First-principles data

NaYSiS4 in P21, No. 4; r2SCAN shifted to the HSE06 gap; onset of direct absorption at 1 per μm 4.06 eV; calculated onset above band gap 0.30 eV; onset of direct absorption at 10 per μm 4.47 eV; direct absorption at 589 nm 0.00 per μm; efficiency of an ideal solar cell 0.5 μm thick by direct absorption 0.1 %
Cs2CN2 in Immm, No. 71; r2SCAN+rVV10 shifted to the HSE06 gap; onset of direct absorption at 1 per μm 4.18 eV; calculated onset above band gap 0.77 eV; onset of direct absorption at 10 per μm 4.45 eV; direct absorption at 589 nm 0.00 per μm; efficiency of an ideal solar cell 0.5 μm thick by direct absorption 0.1 %
CaLaFeO4 in I4mm, No. 107; r2SCAN+U shifted to the HSE06 gap; onset of direct absorption at 1 per μm 3.80 eV; calculated onset above band gap 0.14 eV; onset of direct absorption at 10 per μm 4.28 eV; direct absorption at 589 nm 0.00 per μm; efficiency of an ideal solar cell 0.5 μm thick by direct absorption 0.3 %
PbCoF4 in I41/a, No. 88; r2SCAN+U shifted to the HSE06 gap; onset of direct absorption at 1 per μm 5.25 eV; calculated onset above band gap 0.21 eV; onset of direct absorption at 10 per μm 6.10 eV; direct absorption at 589 nm 0.00 per μm; efficiency of an ideal solar cell 0.5 μm thick by direct absorption 0.0 %
BaLu2O4 in Pnma; r2SCAN shifted to the HSE06 gap; onset of direct absorption at 1 per μm 5.36 eV; calculated onset above band gap 0.67 eV; onset of direct absorption at 10 per μm 6.52 eV; direct absorption at 589 nm 0.00 per μm; efficiency of an ideal solar cell 0.5 μm thick by direct absorption 0.0 %
LiBaScCl6 in P-31c, No. 163; r2SCAN+rVV10 shifted to the HSE06 gap; onset of direct absorption at 1 per μm 5.76 eV; calculated onset above band gap 0.02 eV; onset of direct absorption at 10 per μm 5.81 eV; direct absorption at 589 nm 0.00 per μm; efficiency of an ideal solar cell 0.5 μm thick by direct absorption 0.0 %
K4Li2TiGe4O13 in P4nc, No. 104; r2SCAN shifted to the HSE06 gap; onset of direct absorption at 1 per μm 5.69 eV; calculated onset above band gap 0.23 eV; onset of direct absorption at 10 per μm 5.84 eV; direct absorption at 589 nm 0.00 per μm; efficiency of an ideal solar cell 0.5 μm thick by direct absorption 0.0 %
RbBeInF6 in P21/m, No. 11; r2SCAN shifted to the HSE06 gap; onset of direct absorption at 1 per μm 7.66 eV; calculated onset above band gap 0.33 eV; onset of direct absorption at 10 per μm 7.93 eV; direct absorption at 589 nm 0.00 per μm; efficiency of an ideal solar cell 0.5 μm thick by direct absorption 0.0 %
ordered Ba0.25Ca0.75S in P63/mmc, No. 194; r2SCAN+rVV10 shifted to the HSE06 gap; onset of direct absorption at 1 per μm 3.88 eV; calculated onset above band gap 0.80 eV; onset of direct absorption at 10 per μm 4.00 eV; direct absorption at 589 nm 0.00 per μm; efficiency of an ideal solar cell 0.5 μm thick by direct absorption 0.1 %
Sr3In2(SeO3)6 in R-3c; r2SCAN shifted to the HSE06 gap; onset of direct absorption at 1 per μm 5.39 eV; calculated onset above band gap 0.07 eV; onset of direct absorption at 10 per μm 6.13 eV; direct absorption at 589 nm 0.00 per μm; efficiency of an ideal solar cell 0.5 μm thick by direct absorption 0.0 %
C10H16O5 in P1, No. 1; r2SCAN+rVV10 shifted to the HSE06 gap; onset of direct absorption at 1 per μm 7.34 eV; calculated onset above band gap 0.28 eV; onset of direct absorption at 10 per μm 8.24 eV; direct absorption at 589 nm 0.00 per μm; efficiency of an ideal solar cell 0.5 μm thick by direct absorption 0.0 %
HgC10N2H8Br2 in Cmmm; r2SCAN+rVV10 shifted to the HSE06 gap; onset of direct absorption at 1 per μm 3.07 eV; calculated onset above band gap 0.46 eV; onset of direct absorption at 10 per μm 4.39 eV; direct absorption at 589 nm 0.00 per μm; efficiency of an ideal solar cell 0.5 μm thick by direct absorption 2.9 %
CsCu3O2 in P-3m1, No. 164; r2SCAN shifted to the HSE06 gap; onset of direct absorption at 1 per μm 2.94 eV; calculated onset above band gap 0.15 eV; onset of direct absorption at 10 per μm 3.44 eV; direct absorption at 589 nm 0.00 per μm; efficiency of an ideal solar cell 0.5 μm thick by direct absorption 4.9 %
TlTbCdCl6 in P-31c, No. 163; r2SCAN+rVV10 shifted to the HSE06 gap (remark: 4f levels left out); onset of direct absorption at 1 per μm 5.02 eV; calculated onset above band gap 0.37 eV; onset of direct absorption at 10 per μm 5.68 eV; direct absorption at 589 nm 0.00 per μm; efficiency of an ideal solar cell 0.5 μm thick by direct absorption 0.0 %
SrTa2V2O11 in Cm, No. 8; r2SCAN shifted to the HSE06 gap; onset of direct absorption at 1 per μm 4.42 eV; calculated onset above band gap 0.20 eV; onset of direct absorption at 10 per μm 4.86 eV; direct absorption at 589 nm 0.00 per μm; efficiency of an ideal solar cell 0.5 μm thick by direct absorption 0.0 %
La2CdCoO6 in R-3, No. 148; r2SCAN+U shifted to the HSE06 gap; onset of direct absorption at 1 per μm 2.77 eV; calculated onset above band gap 0.00 eV; onset of direct absorption at 10 per μm 2.91 eV; direct absorption at 589 nm 0.00 per μm; efficiency of an ideal solar cell 0.5 μm thick by direct absorption 7.5 %
K2SmP2S7 in C2, No. 5; r2SCAN+rVV10 shifted to the HSE06 gap (remark: 4f levels left out); onset of direct absorption at 1 per μm 3.64 eV; calculated onset above band gap 0.32 eV; onset of direct absorption at 10 per μm 4.12 eV; direct absorption at 589 nm 0.00 per μm; efficiency of an ideal solar cell 0.5 μm thick by direct absorption 1.0 %
C5H10N2O in Cc; r2SCAN+rVV10 shifted to the HSE06 gap; onset of direct absorption at 1 per μm 5.81 eV; calculated onset above band gap 0.28 eV; onset of direct absorption at 10 per μm 5.81 eV; direct absorption at 589 nm 0.00 per μm; efficiency of an ideal solar cell 0.5 μm thick by direct absorption 0.0 %
Zn2(SO3)(SO4) in P-1, No. 2; r2SCAN shifted to the HSE06 gap; onset of direct absorption at 1 per μm 5.45 eV; calculated onset above band gap 0.18 eV; onset of direct absorption at 10 per μm 6.50 eV; direct absorption at 589 nm 0.00 per μm; efficiency of an ideal solar cell 0.5 μm thick by direct absorption 0.0 %
KLiBi2F8 in P-1, No. 2; r2SCAN shifted to the HSE06 gap; onset of direct absorption at 1 per μm 6.65 eV; calculated onset above band gap 1.22 eV; onset of direct absorption at 10 per μm 6.92 eV; direct absorption at 589 nm 0.00 per μm; efficiency of an ideal solar cell 0.5 μm thick by direct absorption 0.0 %
Na2Pb2MgO6 in C2/m, No. 12; r2SCAN shifted to the HSE06 gap; onset of direct absorption at 1 per μm 3.10 eV; calculated onset above band gap 0.39 eV; onset of direct absorption at 10 per μm 3.60 eV; direct absorption at 589 nm 0.00 per μm; efficiency of an ideal solar cell 0.5 μm thick by direct absorption 3.8 %
RbBaAsS4 in P21/m; r2SCAN+rVV10 shifted to the HSE06 gap; onset of direct absorption at 1 per μm 3.06 eV; calculated onset above band gap 0.15 eV; onset of direct absorption at 10 per μm 3.96 eV; direct absorption at 589 nm 0.00 per μm; efficiency of an ideal solar cell 0.5 μm thick by direct absorption 3.8 %
Cs2Ca2NpO6 in C2/m, No. 12; r2SCAN shifted to the HSE06 gap; onset of direct absorption at 1 per μm 5.28 eV; calculated onset above band gap 1.03 eV; onset of direct absorption at 10 per μm 5.38 eV; direct absorption at 589 nm 0.00 per μm; efficiency of an ideal solar cell 0.5 μm thick by direct absorption 0.0 %
Li2Mg3Cl8 in C2/m, No. 12; r2SCAN shifted to the HSE06 gap; onset of direct absorption at 1 per μm 6.95 eV; calculated onset above band gap 0.09 eV; onset of direct absorption at 10 per μm 7.73 eV; direct absorption at 589 nm 0.00 per μm; efficiency of an ideal solar cell 0.5 μm thick by direct absorption 0.0 %
NH4CdBr3 in Pnma; r2SCAN+rVV10 shifted to the HSE06 gap; onset of direct absorption at 1 per μm 4.23 eV; calculated onset above band gap 0.17 eV; onset of direct absorption at 10 per μm 5.00 eV; direct absorption at 589 nm 0.00 per μm; efficiency of an ideal solar cell 0.5 μm thick by direct absorption 0.0 %
C12H11ClO4S in P-1; r2SCAN+rVV10 shifted to the HSE06 gap; onset of direct absorption at 1 per μm 4.43 eV; calculated onset above band gap 0.12 eV; onset of direct absorption at 10 per μm 4.73 eV; direct absorption at 589 nm 0.00 per μm; efficiency of an ideal solar cell 0.5 μm thick by direct absorption 0.0 %
BaBe2(BO3)2 in Fddd, No. 70; r2SCAN shifted to the HSE06 gap; onset of direct absorption at 1 per μm 7.94 eV; calculated onset above band gap 0.56 eV; onset of direct absorption at 10 per μm 8.56 eV; direct absorption at 589 nm 0.00 per μm; efficiency of an ideal solar cell 0.5 μm thick by direct absorption 0.0 %
Rb3AcU2O9 in P-3m1; r2SCAN shifted to the HSE06 gap; onset of direct absorption at 1 per μm 4.40 eV; calculated onset above band gap 0.71 eV; onset of direct absorption at 10 per μm 4.62 eV; direct absorption at 589 nm 0.00 per μm; efficiency of an ideal solar cell 0.5 μm thick by direct absorption 0.0 %
anatase-type ZrO2 in I41/amd, No. 141; r2SCAN shifted to the HSE06 gap; onset of direct absorption at 1 per μm 5.78 eV; calculated onset above band gap 0.23 eV; onset of direct absorption at 10 per μm 6.07 eV; direct absorption at 589 nm 0.00 per μm; efficiency of an ideal solar cell 0.5 μm thick by direct absorption 0.0 %
α-LiFeO2-type LiInO2; r2SCAN shifted to the HSE06 gap; onset of direct absorption at 1 per μm 4.14 eV; calculated onset above band gap 0.75 eV; onset of direct absorption at 10 per μm 4.53 eV; direct absorption at 589 nm 0.00 per μm; efficiency of an ideal solar cell 0.5 μm thick by direct absorption 0.0 %
RbLuBeSe3 in Cmcm, No. 63; r2SCAN+rVV10 shifted to the HSE06 gap; onset of direct absorption at 1 per μm 3.11 eV; calculated onset above band gap 0.15 eV; onset of direct absorption at 10 per μm 3.87 eV; direct absorption at 589 nm 0.00 per μm; efficiency of an ideal solar cell 0.5 μm thick by direct absorption 3.1 %
NaCeSeS in R3m, No. 160; r2SCAN+rVV10 shifted to the HSE06 gap; onset of direct absorption at 1 per μm 2.94 eV; calculated onset above band gap 0.01 eV; onset of direct absorption at 10 per μm 5.13 eV; direct absorption at 589 nm 0.00 per μm; efficiency of an ideal solar cell 0.5 μm thick by direct absorption 4.7 %